First-principles data

When an O atom (bonded to 3 In and 1 Zn; 3.50 Å from the defect) at interstitial H (charge +1; as a hydroxyl; nearest metals In at 2.6 Å, In at 2.7 Å, In at 2.8 Å, In at 2.9 Å and In at 3.0 Å) in amorphous In-Zn-O with In:Zn = 2:1 is calculated with r²SCAN (remark: such values missed their lab check; a learned potential made the glass), the ¹⁷O quadrupole coupling C_Q (eQV_zz/h) is 1.43 MHz and the quadrupole asymmetry parameter η is 0.86. When an O atom (bonded to 3 Ga; 2.52 Å from the defect) at interstitial H (charge -1; as H on metal; nearest metals Zn at 1.7 Å, Ga at 1.7 Å, Ga at 2.8 Å, Ga at 3.0 Å and Ga at 3.4 Å) in amorphous Ga-Zn-O with Ga:Zn = 2:1 is calculated with r²SCAN (remark: such values missed their lab check; a learned potential made the glass; usually not the lowest form at this charge), the ¹⁷O quadrupole coupling C_Q (eQV_zz/h) is 4.25 MHz and the quadrupole asymmetry parameter η is 0.89. When an O atom (bonded to 2 Ga and 1 Zn; 3.05 Å from the defect) at an O vacancy holding two H (charge +2; as one H on metal and a hydroxyl; the missing O was bonded to 1 In, 2 Ga and 1 Zn; nearest metals Ga at 1.8 Å, Ga at 2.3 Å, In at 2.4 Å, Zn at 2.8 Å and Ga at 3.4 Å) in amorphous mixed oxide of indium, gallium and zinc in the atomic proportions 2:3:1 is calculated with HSE06 on r²SCAN geometries (remark: such values missed their lab check; a learned potential made the glass; the sign means little, as η is near 1), the ¹⁷O quadrupole coupling C_Q (eQV_zz/h) is 4.26 MHz. When an O atom (bonded to 3 Ga at 1.84 to 1.90 Å) in amorphous In-Ga-O with In:Ga = 1:2 (sample 5, generated by quenching, no defect introduced) is calculated with LAK on r²SCAN geometries (remark: such values missed their lab check; a learned potential made the glass), the ¹⁷O quadrupole coupling C_Q (eQV_zz/h) is 6.44 MHz. We ran LAK on r²SCAN geometries on an O atom (bonded to 2 In, 1 Ga and 1 Zn at 1.94 to 2.22 Å) in amorphous mixed oxide of indium, gallium and zinc in the atomic proportions 4:1:1 (sample 7, generated by quenching, no defect introduced) (remark: such values missed their lab check; a learned potential made the glass; the sign means little, as η is near 1) and found that its ¹⁷O quadrupole coupling C_Q (eQV_zz/h) is -2.71 MHz. We ran r²SCAN on an O atom (of a hydroxyl; neighbours Ga at 1.92 Å (which has 5 O), Ga at 1.92 Å (5 O); H at 0.973 Å; 0.97 Å from the defect) at an O vacancy holding two H (charge +2; as one H on metal and a hydroxyl; the missing O was bonded to 2 Ga and 1 Zn; nearest metals Ga at 1.8 Å, Ga at 1.9 Å, Zn at 2.6 Å, Ga at 2.9 Å and Ga at 3.7 Å) in amorphous mixed oxide of indium, gallium and zinc in the atomic proportions 1:4:1 (remark: such values missed their lab check; a learned potential made the glass) and found that its ¹⁷O quadrupole coupling C_Q (eQV_zz/h) is 7.05 MHz and its quadrupole asymmetry parameter η is 0.53. When an O atom (bonded to 3 In and 1 Zn; 2.65 Å from the defect) at an O vacancy (charge 0; the missing O was bonded to 2 In and 2 Zn; nearest metals Zn at 1.4 Å, In at 1.8 Å, Zn at 1.9 Å, In at 2.5 Å and In at 3.5 Å) in amorphous mixed oxide of indium, gallium and zinc in the atomic proportions 2:1:3 is calculated with r²SCAN (remark: such values missed their lab check; a learned potential made the glass), the ¹⁷O quadrupole coupling C_Q (eQV_zz/h) is 1.01 MHz and the quadrupole asymmetry parameter η is 0.84. We ran HSE06 on r²SCAN geometries on an O atom (bonded to 3 Ga; 3.32 Å from the defect) at interstitial H (charge -1; as a hydroxyl; nearest metals Ga at 2.4 Å, Ga at 2.5 Å, Ga at 2.8 Å, Ga at 3.0 Å and Ga at 3.0 Å) in amorphous Ga2O3 (remark: such values missed their lab check; a learned potential made the glass; metals trap two of the electrons; includes a lasting rearrangement of the glass) and found that its ¹⁷O quadrupole coupling C_Q (eQV_zz/h) is 6.56 MHz. When an O atom (bonded to 1 Ga and 3 Zn; 2.76 Å from the defect) at interstitial H (charge -1; as a hydroxyl; nearest metals Zn at 2.4 Å, Ga at 2.4 Å, In at 2.7 Å, Zn at 2.8 Å and Zn at 2.8 Å) in amorphous mixed oxide of indium, gallium and zinc in the atomic proportions 1:3:2 is calculated with r²SCAN (remark: such values missed their lab check; a learned potential made the glass; metals trap two of the electrons, and in HSE06 such forms are almost never as stable as charge +1), the ¹⁷O quadrupole coupling C_Q (eQV_zz/h) is -2.05 MHz and the quadrupole asymmetry parameter η is 0.81. When an O atom (neighbours Ga at 1.82 Å (which has 4 O), Ga at 1.90 Å (3 O), Zn at 1.98 Å (4 O); 2.97 Å from the defect) at an O vacancy with one H 2.1 Å away (charge -1; as H on metal; the missing O was bonded to 3 Ga; the metals nearest to the vacant site are Ga at 1.5 Å, Ga at 1.6 Å, Ga at 2.1 Å, Ga at 3.2 Å and Zn at 3.3 Å) in amorphous Ga-Zn-O with Ga:Zn = 5:1 is calculated with LAK on r²SCAN geometries (remark: such values missed their lab check; a learned potential made the glass; metals trap two of the electrons), the ¹⁷O quadrupole coupling C_Q (eQV_zz/h) is 4.89 MHz and the quadrupole asymmetry parameter η is 0.30. We ran LAK on r²SCAN geometries on an O atom (bonded to 3 In; 2.54 Å from the defect) at an O vacancy (charge 0; the missing O was bonded to 2 In and 1 Ga; nearest metals Ga at 1.4 Å, In at 2.0 Å, In at 2.0 Å, Ga at 3.1 Å and Zn at 3.1 Å) in low-density amorphous InGaZnO4 (4.75 g/cm³) (remark: such values missed their lab check; a learned potential made the glass) and found that its ¹⁷O quadrupole coupling C_Q (eQV_zz/h) is 4.55 MHz. We ran LAK on r²SCAN geometries on an O atom (neighbours Zn at 1.96 Å (which has 4 O), Ga at 2.03 Å (5 O), In at 2.11 Å (6 O), In at 2.29 Å (5 O); 2.42 Å from the defect) at interstitial H (charge -1; as H on metal; nearest metals Ga at 1.7 Å, Zn at 2.2 Å, In at 2.2 Å, Zn at 2.8 Å and In at 3.1 Å) in amorphous In-Ga-Zn oxide (In:Ga:Zn = 1:1:2) (remark: such values missed their lab check; a learned potential made the glass; usually not the lowest form at this charge; the sign means little, as η is near 1) and found that its ¹⁷O quadrupole coupling C_Q (eQV_zz/h) is 1.28 MHz and its quadrupole asymmetry parameter η is 0.78.